BaCaSi (space group Pnma) / r²SCAN+rVV10 / formation energy: -0.6 eV/atom
spinel CuNi₂S₄ / r²SCAN / formation energy: -0.4 eV/atom
SrLaAsTe (space group R3m) / r²SCAN+rVV10 / formation energy: -1.9 eV/atom
Cr₃AlB₂ (space group Pmm2) / r²SCAN / formation energy: -0.3 eV/atom
K2PtCl4 (space group P4/mmm) / PBE / formation energy: -1.4 eV/atom; vs experimental value: formation enthalpy -1054.4 kJ/mol, or -1.5612 eV/atom (298 K)
Mg₂CoH₅ (space group I4mm) / r²SCAN / formation energy: -0.3 eV/atom; vs experimental value: Mg2CoH5 (P4/nmm): formation enthalpy -215 kJ/mol, or -0.279 eV/atom
ZrRhP (space group Pnma) / r²SCAN / formation energy: -1.4 eV/atom
Sr2SnGeO6 (space group R-3) / r²SCAN / formation energy: -2.5 eV/atom
Sr₂PtH₄ (space group I4/mmm) / r²SCAN / formation energy: -0.7 eV/atom
NaTbO₂ (space group I4₁/amd) / HSE06 / formation energy: -2.9 eV/atom
TiGaGe (space group Fdd2), spin-paired calculation / r²SCAN / formation energy: -0.3 eV/atom
cubic elpasolite K₂NaCrF₆ / PBE / formation energy: -2.8 eV/atom